Computed values

| Crystal | System | Method | Remark | Enthalpy at 298 K with respect to the infinitely separated reactants [kJ/mol] |
|---|---|---|---|---|
| the reactant complex of the gas-phase insertion AlH(CH3)2 + SiHCl → Al(SiH2Cl)(CH3)2 | singlet | r²SCAN-D4//ωB97X-D3(BJ) | not checked against measurements | -123.8 |
| the reactant complex of the gas-phase protolysis Al(CH3)2Cl + PH3 → Al(CH3)2(PH2) + HCl | singlet | r²SCAN-D4//ωB97X-D3(BJ) | not checked against measurements | -52.5 |
| product complex of the gas-phase protolysis ScCp2Cl + HI → ScCp2I + HCl | singlet state | ωB97M-V//ωB97X-D3(BJ) | not checked against measurements | -36.9 |
| gas-phase Sc(N(CH3)2)3···H reactant complex of the abstraction giving Sc(CH3NCH2)(N(CH3)2)2 + H2 | multiplicity = 2 | PW6B95-D3(BJ)//ωB97X-D3(BJ) | not checked against measurements | -98.5 |